DFT results

r2SCAN+rVV10 gives the 6-cation-layer α-Al2O3(11-20) slab (corundum, R-3c) in vacuum (indexed in a 4.8 × 4.8 × 13.0 Å basis, double-sided H2O adsorption, 1 per side per 36 Å² cell) (remark: this method missed its lab check) a specific surface energy (mean of both faces, relative to the crystal and free H2O at 0 K) of 1.4 J/m2 and an energy of adsorption on the initially bare film, per H2O (negative when energetically favoured) of -2.509 eV.